Calculated properties

At the r2SCAN+D3(BJ) level, Ca4SO3Cl4 [C2] shows a formation energy of -2.40 eV/atom.
According to DFT (r2SCAN), a 2D slab of Y2GeCl2 [R-3m] (1 ML) (remark: doubtful: it includes the strain energy of another functional's geometry) has a formation energy of -1.92 eV/atom.
At the PET-OMat-S (machine-learned potential) level, Sn3Ge5S2Se4Te2 [I4mm] shows a formation energy of -0.25 eV/atom.
According to r2SCAN+D3(BJ), HfTiV2Se8 [C2/m] has a formation energy of -1.10 eV/atom.
According to DFT (r2SCAN), La4H11F [Cm] has a formation energy of -0.99 eV/atom.
According to PET-MAD-S 1.6 (machine-learned potential), Zr3SiN [Cmcm] has a formation energy of -1.32 eV/atom.
At the DFT (PBEsol) level, Mo2Mn3Co [R-3m] shows a formation energy of -0.10 eV/atom.
At the TPSS level, Ag2HgSnS2Se2 [C2] (remark: doubtful: it includes the strain energy of another functional's geometry) shows a formation energy of -0.18 eV/atom.
According to rev-vdW-DF2, Ag4Ga4Se3S5 [P1] (remark: doubtful: it includes the strain energy of another functional's geometry) has a formation energy of -0.50 eV/atom.
At the BEEF-vdW level, TiPtO4 [I41md] (remark: doubtful: it includes the strain energy of another functional's geometry) shows a formation energy of -1.74 eV/atom.
According to DFT (PBEsol), HoMn2Si2 [I4/mmm] has a formation energy of -0.64 eV/atom.
At the AM05 level, Hf3CoSi3 [C2/m] (remark: doubtful: it includes the strain energy of another functional's geometry) shows a formation energy of -0.95 eV/atom.
At the LAK level, Tl2ZrBr6 [C2/m] (remark: doubtful: it includes the strain energy of another functional's geometry) shows a formation energy of -1.59 eV/atom.
At the hybrid DFT (HSE06) level, Fe2Pd6Au [Fmmm] (remark: doubtful: it includes the strain energy of another functional's geometry) shows a formation energy of -0.30 eV/atom.
According to MACE-MPA-0+D3(BJ) (machine-learned potential), Ti6In2Se [Fm-3m] has a formation energy of -0.29 eV/atom.
According to DFT (PBEsol), Co3Cu4Al [P3m1] has a formation energy of 0.08 eV/atom.
According to PET-OMat-S (machine-learned potential), Ba3Hf2ZrP6 [C2/m] has a formation energy of -1.13 eV/atom.
At the r2SCAN+D4+SOC level, CuC3NH4I [P-1] (remark: doubtful: it includes the strain energy of another functional's geometry) shows a formation energy of -0.17 eV/atom.
At the rVV10 level, Hf3Si [I-4] (remark: doubtful: it includes the strain energy of another functional's geometry) shows a formation energy of -0.44 eV/atom.
At the hybrid DFT (HSE06) level, Mg4YPt2 [P42/mnm] (remark: doubtful: it includes the strain energy of another functional's geometry) shows a formation energy of -0.75 eV/atom.
At the DFT (r2SCAN) level, Cs2TaBr6 [Fm-3m] shows a formation energy of -1.66 eV/atom.
According to rev-vdW-DF2, Li2Mn3Te4 [Cm] (remark: doubtful: it includes the strain energy of another functional's geometry) has a formation energy of -0.24 eV/atom.
At the DFT (PBEsol) level, MgHf2O5 [Cmcm] shows a formation energy of -3.40 eV/atom.
According to DFT (r2SCAN), Y4Al5Zn [Amm2] has a formation energy of -0.51 eV/atom.